Computed values

According to r²SCAN, a Ga atom (bonded to 4 O; 3.86 Å from the defect) at an O vacancy (charge 0; the missing O was bonded to 1 In, 1 Ga and 1 Zn; nearest metals Zn at 2.2 Å, In at 2.2 Å, Ga at 2.6 Å, Zn at 3.2 Å and Zn at 3.3 Å) in InGaZnO4 (amorphous, low density, 5.53 g/cm³) (remark: not checked against measurements; a learned potential made the glass; it may ionize in a larger cell; with the core hole its sign may differ) has an initial-state Ga 1s core-level binding energy shift relative to the Ga average in the defect-free film of 0.61 eV and an initial-state contribution to the Ga 1s binding energy shift, referenced to the same atom with no defect present of 0.47 eV.
According to LAK on r2SCAN geometries, heavily zirconium-doped SnO2 (P42/mnm) with 2.08% tin-site substitution (5.7×10²⁰ cm⁻³) (periodic array of neutral dopants, at the undoped r2SCAN lattice, no spin-orbit coupling) (remark: not checked against measurements) has a number of delocalized host-band carriers per dopant atom of 0.00.
At the PBEsol at r2SCAN's lattice level, a pair made of a Cu interstitial defect and C on the Si site in α-quartz SiO2 (charge +2, C1 symmetry) shows an average distance between the defect C atom and 3 neighboring O atoms of 1.290 Å.
According to r2SCAN+rVV10, N2H4 over hydroxylated h-La2O3(0001) (hexagonal, 10.0 OH per nm²) (coverage 0.83 per nm², intact) (remark: distant slab atoms move, so it may depend on the cell's size; one of several forms of this termination; the surface is metastable, as it has a lower form; a bond of the surface opens) has a substrate deformation energy E_def,sub of 0.31 eV, an E(adsorbate in adsorbed geometry) − E(relaxed free adsorbate) of 0.02 eV, an adsorbate-surface interaction energy E_int at the adsorbed geometry of -1.34 eV, a nonlocal vdW term of the adsorption energy of -0.22 eV, an adsorption ΔZPE of 0.08 eV and a highest harmonic ν̃ of the adsorbate of 3504 cm-1.
At the DD-PBE0 on HSE06 geometries level, a pair made of a N interstitial defect and a H interstitial defect in 4H-SiC (4H polytype, charge +1, spin 1/2, about Cs symmetry, nucleus: Si with 1 N at 1.75 Å and 3 C at 1.84 to 1.88 Å, 1.75 Å from the atom with the most spin) (remark: the isotropic part lacks core polarization) shows a Fermi-contact hyperfine coupling a for silicon-29 of 15.4 MHz and a ²⁹Si anisotropic HFCC A_aniso (A∥ = A_iso + 2A_aniso) of 0.26 MHz.
At the r²SCAN level, an In atom (bonded to 5 O at 2.11 to 2.25 Å) in amorphous multicomponent oxide with In, Ga and Zn cations in a mole ratio of 2:2:1 (defect-free, quenched sample 6) (remark: such values missed their lab check, which had only other elements; a learned potential made the glass) shows a ¹¹⁵In quadrupole coupling C_Q (eQV_zz/h) of -169 MHz and a ηQ of 0.88.
At the HSE level, V_O–H complex near the a-Al2O3/a-In3GaZn2O8 interface (0.4 Å into the amorphous Al2O3 from interface 2) (remark: one site in one model; a metastable level; the passivant doesn't stay bonded at the defect; includes a wider rearrangement of the stack; this method missed its lab check) shows a defect level (+2/+1) above EV of a-In3GaZn2O8 of 1.44 eV.
According to rev-vdW-DF2//r2SCAN+rVV10, MoF6 adsorbed on (111) face of TiN with a complete fluorine adlayer in the bulk-continuation nitrogen sites (0.93 nm² cell) (remark: not checked against measurements; includes a rearrangement of the surface) has a molecular adsorption energy (negative if bound) of -1.35 eV.
At the GGA-PBEsol level, a perovskite cell of 8 SrTiO3 units with 6 of its titanium atoms replaced by hafnium (one quasi-random cell, stress-free) (remark: not checked against measurements) shows a total energy relative to the perovskite end members (0.25 SrTiO3 + 0.75 SrHfO3) of 51.2 meV per formula unit.
According to transition-state theory on rev-vdW-DF2//r2SCAN+rVV10, acetone adsorbed on bare ruthenium(0001) (1.01 nm² cell, gas at 10 Pa) (remark: this method missed its lab check on desorption) has a lg θeq for molecular adsorption at 250 °C, with no reactions considered of -4.3.
According to harmonic transition-state theory on rev-vdW-DF2, the elementary step MoOCl4* → MoOCl3* + Cl* on B-covered Mo(110) with 23.2 preadsorbed B atoms per nm² (1.12 nm² cell) (remark: this method missed its lab check on clean surfaces' barriers) has a base-10 logarithm of the per-site reverse rate constant in s⁻¹ at 300 °C and unit coverages of -5.6 and a log10 of the reaction probability per gas-surface collision at 300 °C of 0.0.
At the r2SCAN-D4//ωB97X-D3(BJ) level, the gas-phase dissociative ionization e⁻ + GaMe3(NCMe) → GaMe2(NCMe)⁺ + CH3 + 2 e⁻ (NCMe: acetonitrile) (remark: not checked against measurements) shows a 0 K thermochemical limit for the reaction of 7.76 eV.
At the B2GP-PLYP-D3(BJ)//ωB97X-D3(BJ) level, gaseous PFCl2 (name: dichlorofluorophosphine) (remark: not checked against measurements) shows an adiabatic IE of 10.06 eV, an adiabatic electron affinity of 1.14 eV and a first VDE of the corresponding monoanion of 3.59 eV.
At the GGA-PBEsol level, ZrO2 (polar orthorhombic Pca2₁) doped with Gd on 6.25% of the cation sublattice and charge-balanced by vacancies on 1.56% of O sites ((111) film at +2% biaxial strain, one quasi-random Zr30Gd2O63 cell, uniform polarization reversal with oxygen crossing the cation planes, through Pbcm) (remark: the same calculation in r2SCAN+rVV10 missed its lab check; real films switch at far lower fields) shows an intrinsic switching field from the maximum slope of the energy path, forward of 15.9 MV/cm and a backward intrinsic coercive field (maximum-slope estimate from the switching path) of 15.7 MV/cm.
According to B2GP-PLYP-D3(BJ)//ωB97X-D3(BJ), the gas-phase reaction e + ReOCl3 → ReOCl2 + Cl⁺ + 2e (remark: not checked against measurements) has a 0 K thermochemical limit for the reaction of 16.00 eV.
According to PBEsol ΔSCF on r2SCAN+rVV10 geometries, a Hf atom (in C11H13Hf; bonded to 11 C, and to O of the surface) of the adsorbed product of the step O-H* + HfCp2Me2 → O-Hf(C5H5)2Me* + CH4 on hydroxylated monoclinic HfO2(-111), with 2.3 terminal OH and 2.3 bridging OH per nm² (coverage 0.76 per nm²) (remark: its lab check passed, but had no case like this; the product may have lower forms; less sure for a transition metal in a compound) has a ΔBE(Hf 4f7/2) vs. the substrate peak of -0.56 eV.
According to HSE06-D3(BJ)//r2SCAN+rVV10, the etch step (*Si)(*SiH)2SiH + HBr(g) → (*Si)(*SiH)SiHBr + *SiH2 (HBr breaking the Si-Si chain bond) on hydrogen-terminated silicon (110) with one Si-H bond per top-layer atom (1.25 nm² cell) (remark: its k-points omit Γ, so the gap may be too wide) has a calculated pre-reaction bandgap of the thin slab with surface states of 2.51 eV, a slab HOMO energy vs. vacuum before the reaction step of -5.54 eV, a pre-reaction lowest unoccupied energy level of the slab with respect to vacuum of -3.03 eV, a calculated gap between the highest occupied and lowest unoccupied levels of the thin slab at the TS, including surface states of 2.36 eV and a calculated E_gap (thin slab, incl. surface states, products adsorbed) of 2.48 eV.
According to r2SCAN-D4//ωB97X-D3(BJ), the gas-phase dissociative ionization e⁻ + SiHMe(OEt) → SiH(OEt)⁺ + CH3 + 2 e⁻ (remark: not checked against measurements) has a 0 K thermochemical limit for the reaction of 10.39 eV.
At the PBEsol (partly with r2SCAN force constants) + T-matrix and Boltzmann transport level, As on the Zn site in ZnO (charge +3, no free-carrier scattering, 1e20 defects/cm³, averaged over directions) (remark: the same calculation in r2SCAN missed its lab check on dopants that give free carriers; the defect's scattering is probably a little low) shows a phononic thermal conductivity kph at 200 K of 37.3 W m⁻¹ K⁻¹, a phononic thermal conductivity kph at 400 K of 19.7 W m⁻¹ K⁻¹ and a phononic thermal conductivity kph at 600 K of 13.3 W m⁻¹ K⁻¹.
According to r2SCAN+rVV10//rev-vdW-DF2, the reaction MoH* + H* → Mo* + H2* on Si-terminated Mo5Si3(110) (remark: this method puts whole depositions too far uphill) has a ΔE_rxn (species adsorbed separately) of 1.23 eV.
According to PBEsol (partly with r2SCAN force constants) + T-matrix and Boltzmann transport, N on the O site in bixbyite In2O3 [Ia-3] (charge +3, 2 unpaired electrons, N relaxed off the site, no free-carrier scattering, 1e20 defects/cm³) (remark: the same calculation in r2SCAN missed its lab check on dopants that give free carriers; leaves out scattering by the defect's spin or reorientation; rough, as an atom is too loosely held to be harmonic) has a κ_lat at 300 K with the defects modeled as pure mass disorder of 12.8 W m⁻¹ K⁻¹.
According to rev-vdW-DF2 on r2SCAN+rVV10 geometries, one K atom on free-standing monolayer h-BN with a divacancy (remark: not checked against measurements) has a cross-layer diffusion barrier starting at the landing site of 4.64 eV.
At the HSE06 on r2SCAN geometries level, an O atom (bonded to 3 Ga; 2.55 Å from the defect) at an O vacancy (charge 0; the missing O was bonded to 3 Ga; nearest metals Ga at 1.1 Å, Ga at 1.7 Å, Ga at 2.6 Å, Ga at 3.1 Å and Ga at 3.5 Å) in amorphous Ga2O3 (remark: such values missed their lab check; a learned potential made the glass) shows an electric quadrupole coupling constant C_Q of the O-17 nucleus of 5.67 MHz.
At the rev-vdW-DF2 level, an atomic F adlayer on Si-terminated C49-TiSi2(021) (a < c < b) (1.36 nm² cell) (remark: not checked against measurements; the surface itself rearranges) shows an adlayer formation energy per adsorbate at 9.6/nm², with gas-phase F2 as the reference state of -4.02 eV and an adlayer formation energy per adsorbate at 11.1/nm², with gas-phase F2 as the reference state of -4.03 eV.
According to GGA-PBEsol, substitutional Fe in Cu (remark: this method missed its lab check) has an Ω_rel of 0.5 Å³, a dE_f/dε for biaxial strain in the (111) plane, tension positive of -6 meV/% and a slope of defect formation energy vs. axial tensile strain, uniaxial stress in the [100] direction of -1 meV/%.
According to rev-vdW-DF2, AlMeCl2 adsorbed on Ir(111), with a quarter layer of O in fcc hollows (2×2) (coverage 0.98 per nm², reacted: split into AlCl2 (on Ir and O) and CH3 (on O), 1 Al-C bond opened) (remark: not checked against measurements; counts from the monomer, though the vapour can be largely dimers; other products may be lower) has an adsorption energy of the reacted state relative to the gas-phase molecule (negative if exothermic) of -2.89 eV.
At the DD-PBE0 on r2SCAN geometries level, amorphous SiOₓ (x = 1.5) containing one interstitial In atom (Fermi level at mid-gap) (remark: not checked against measurements; the glass is a bond-switching model) shows a q of the most stable charge state of 1 e.
According to transition-state theory on HSE06-D3(BJ)//r2SCAN+rVV10, the reaction [C2H3O2]* + Ru(tmm)(CO)3 → [C2H3O2]Ru(tmm)(CO)2* + CO (Ru(tmm)(CO)3 = tricarbonyl(trimethylenemethane)ruthenium) at a full inhibitor layer of acetic acid (bound by AcOH + OH* → C2H3O2* + H2O; 3.9 per nm²), less one molecule per cell, on amorphous Ta2O5 with 4.7 OH per nm² (1.27 nm² cell, gas at 10 Pa) (remark: not checked against measurements; from a constrained structure, not a true saddle; one patch of a glass that a learned potential made; the slab has a lower form; with estimated vibrations) has a log10 of the net rate per site in s⁻¹ at 150 °C, ignoring competing reactions of -8.9, a log10 of the net rate per site in s⁻¹ at 250 °C, ignoring competing reactions of -7.0 and a log10 of the net rate per site in s⁻¹ at 350 °C, ignoring competing reactions of -6.0.
At the DD-PBE0 level, one Cl atom replacing one O atom in amorphous In-Ga-Zn oxide (In:Ga:Zn atomic ratio 4:1:1) (at an O site originally bonded to Zn at 2.02 Å, In at 2.16 Å, In at 2.16 Å, In at 2.39 Å, Fermi level at the conduction band minimum, against ½Cl2 and ½O2) (remark: a learned potential made the glass; not checked against measurements; one site in one model) shows a formation energy of the defect in the +1 charge state of 1.39 eV and a formation energy of the defect in the -1 charge state of 2.67 eV.
At the r2SCAN-D4//PBE0-D3(BJ) level, the gas-phase reaction Ba(OEt)2 → Ba(OEt) + OEt (remark: not checked against measurements) shows a reaction enthalpy for bond cleavage at 298 K of 368.2 kJ/mol.
According to DD-PBE0 on HSE06 geometries, interstitial C in zinc-blende SiGe [F-43m] (an ordered alloy, charge -1, spin 1/2, about Cs symmetry, nucleus: Ge with 1 C at 1.88 Å and 2 Si at 2.32 Å, with the most spin) has a site spin magnetisation (Voronoi-cell integration) of 0.376 electrons.
At the harmonic transition-state theory on RPBE//rev-vdW-DF2 level, the reaction NbH2(Cp)* → NbH(Cp)* + H* on Si-terminated NbSi2(10-12) shows a base-10 logarithm of the per-site reverse rate constant in s⁻¹ at 300 °C and unit coverages of 9.3.